TiO2:Sc,Sb (rutile, 1 Sc_Ti + 1 Sb_Ti in 16 f.u.), lowest-energy supercell configuration found, free of stress, orthorhombic Fmm2, undistorted rutile cell axes a ≤ b, single domain at 0 K, clamped cell by PBEsol (remark: the same calculation in r2SCAN+rVV10 missed its lab check; functionals disagree on whether it's polar; the cell is polar, so this may be a frozen ferroelectric's response; undoped rutile TiO2 comes out much too soft) -> b-axis relative permittivity between −1 and +1 MV/cm 253, b-axis polarisation at 1 MV/cm relative to zero field 22.35 μC/cm2, stored energy density at 1 MV/cm along the b axis 6.38 J/cm³
fluorinated (001)-oriented m-HfO2 slab with 7.6 bridge-bonded F atoms per nm², C atom (bonded to 2 H, C and S) of intact adsorbed EtSH, adsorbate coverage of 0.95 per nm² by r2SCAN+rVV10 (remark: one of several forms of this termination; the surface is metastable, as it has a lower form) -> d(C–H) 1.09 Å, C–C bond length 1.52 Å, d(C–S) 1.83 Å, vertical position with respect to the top non-H surface atom prior to adsorption 2.1 Å
amorphous InGaZnO4, O atom (neighbours Zn at 2.05 Å (which has 4 O), In at 2.08 Å (5 O), In at 2.12 Å (5 O), In at 2.23 Å (5 O); 4.55 Å from the defect) at an O vacancy holding one H (charge 0; as H on metal; the missing O was bonded to 1 In, 2 Ga and 1 Zn; nearest metals Ga at 1.8 Å, Zn at 2.1 Å, In at 2.3 Å, Ga at 2.4 Å and In at 3.3 Å) by r²SCAN (remark: not checked against measurements; a learned potential made the glass; it may ionize in a larger cell; this form is never the stable one in HSE06) -> A_iso(¹⁷O) -95.0 MHz, ¹⁷O hyperfine tensor eigenvalue closest to zero -85.0 MHz, ¹⁷O HFC tensor principal value of intermediate magnitude -85.0 MHz, principal ¹⁷O HFCC (largest in magnitude) -114 MHz
cubic TiPt3 (space group Pm-3m, #221), (100) surface, L1₂, asymmetric 15.7 Å slab, p(1×1) relaxed cell, cleavage between layers spaced 1.96 Å, mixed Pt/Ti termination on one face and pure Pt on the other by r²SCAN -> work function φ (on the side cut with Pt and Ti outermost) 4.9 eV, work function φ (on the side cut with Pt outermost) 5.0 eV
cubic Al2Pt (space group Fm-3m, #225), free-standing [100] NW (diameter 0.58 nm), 9 atoms per unit cell, composition Al6Pt3, T = 300 K, transport along the wire axis by PBEsol on rescaled r2SCAN geometries (remark: not checked against measurements) -> ballistic conductance for a Fermi level shift of -0.2 eV 1.63 G₀, ballistic conductance for a Fermi level shift of -0.1 eV 0.0949 G₀, ballistic conductance for a Fermi level shift of +0.1 eV 0.168 G₀, ballistic conductance for a Fermi level shift of +0.2 eV 2.12 G₀
reaction Ru(Me-amd)2(CO)2* + O* → Ru(Me-amd)(CO)2* + CH3NC(CH3)(O)NCH3* on Ru(0001), Me-amd: N,N'-dimethylacetamidinate by harmonic transition-state theory on optB88-vdW//rev-vdW-DF2 (remark: the same calculation in rev-vdW-DF2 missed its lab check on barriers; a ligand is bound by another atom than usual; the saddle is only one stage's, and another may be higher; the barrier may be far too high, as the path may not begin at the reactant's lowest pose; DFT didn't follow the whole path) -> log10 of the backward rate constant in site⁻¹ s⁻¹ at 300 °C and unit coverages -0.9
periodically repeated stack of (100)-oriented TiO2 and SnO2 layers on a common anatase lattice, period of 3 + 1 cation planes, relaxed to zero stress by PBEsol (remark: not checked against measurements) -> energy relative to 0.75 anatase TiO2 + 0.25 rutile SnO2 120.6 meV per formula unit
amorphous indium gallium zinc oxide with an atomic ratio of In:Ga:Zn = 1:1:4, O atom (bonded to 1 Ga and 3 Zn; 3.11 Å from the defect) at an O vacancy (charge 0; the missing O was bonded to 2 Ga and 2 Zn; nearest metals Ga at 1.5 Å, Ga at 1.6 Å, Zn at 2.5 Å, Zn at 2.8 Å and Zn at 3.3 Å) by HSE06 on r2SCAN geometries (remark: such values missed their lab check; a learned potential made the glass; includes a lasting rearrangement of the glass) -> C_Q (e²qQ/h) of ¹⁷O -2.30 MHz
W diffusion along the Σ11 (113)[1-10] symmetric tilt grain boundary in fcc Ir by r²SCAN (remark: this method missed its lab check) -> substitutional W energy relative to the most stable W site there 0.00 eV, substitutional tungsten–iridium vacancy pair energy relative to the most stable tungsten state there 1.46 eV
clean anatase TiO2(101), C atom (in C9H21O3Ti; bonded to H, O and 2 C; C-O 1.41 Å, C-C 1.52 Å) of the adsorbed product of the step Ti(OiPr)4 → Ti(OiPr)3* + OiPr*, adsorbate coverage of 0.86 per nm² by r2SCAN ΔSCF on r2SCAN+rVV10 geometries (remark: its lab check passed, but had no case like this; the product may have lower forms) -> C 1s core-level binding energy (CLBE, from the surface's pre-adsorption vacuum level, aligned to one measured peak) 292.53 eV
bixbyite Y2O3, F substitutional on O (F_O), spin state with total moment 0 μB for defect charge +1 and 1 μB for defect charge 0 by DD-r2SCAN -> trap level Et − Ev (1+/0) 5.81 eV, donor ionization energy (1+/0) 1.00 eV
CH3CH2I on Mo(110) in the presence of preadsorbed EtCp (2.3 ligands/nm²), surface cell area 1.75 nm² by RPBE//rev-vdW-DF2 (remark: the same calculation in rev-vdW-DF2 missed its lab check on clean surfaces; the clean surface's cell may differ in width) -> weakening of adsorption relative to the clean surface (positive if weaker) 1.10 eV
bare monoclinic ZrO2(-111), N atom (bonded to 2 C and Ta, and to Zr of the surface; one of 2 alike) of intact adsorbed Ta(NMe2)5, coverage 0.75 per nm² by PBEsol ΔSCF on r2SCAN+rVV10 geometries (remark: its lab check passed, but had no case like this; partly dissociated, with a bond stretched by over 18%) -> N 1s core-level binding energy (CLBE, from the surface's pre-adsorption vacuum level, aligned to one measured peak) 402.80 eV
near-interface H interstitial at HfO2 on GaN(0001), a-HfO2 on Ga-face GaN(0001), interface 1, 1.0 Å into the a-HfO2, 1 O neighbours for q = +1, 2 Hf for q = -1 by TASK (remark: one site in one model; a metastable level in HSE06; the H stays a proton, with its electrons on the stack's own atoms; not converged with the cell's size; the same calculation in HSE06 missed its lab check) -> ε(0/-1) − E_VBM, GaN 0.86 eV
α-cristobalite SiO2(101) slab bearing 4.9 single silanols (≡Si-OH) per square nanometer of surface, band of the O-H stretch of hydrogen-bonded OH bonded to Si (the lower in wavenumber of 2 such; one mode per cell) at the reacting site before the step Sn-O-H* + HfCl4 → Sn-O-HfCl3* + HCl (earlier: SnCl4 binds at O-H and loses Cl as HCl, then H2O replaces the grafted group's Cl with OH, releasing HCl (three times)), cell area 1.6 nm² by r2SCAN+rVV10 (remark: such values missed their lab check in r2SCAN+rVV10; rough for a hydrogen-bonded group) -> anharmonic vibrational frequency in the Morse approximation 3108 1/cm
bare SnO2(110) in the rutile structure, ordered monolayer of the phosphonic acid C8H19O3P (R-PO(OH)2 → RPO3H* + H*, R = octyl, H* on a surface anion) by BEEF-vdW on rev-vdW-DF2 geometries (remark: not checked against measurements; sensitive to the slab's thickness; a small difference, which magnifies errors; at one density or more, a proton has passed between the heads, so the equation gives their average form; at one density or more, protons moved, so the layer isn't quite the equation's product) -> grafting energy per additional molecule between grafting densities of 2.33 and 3.11 nm⁻² (negative = favourable) -2.2 eV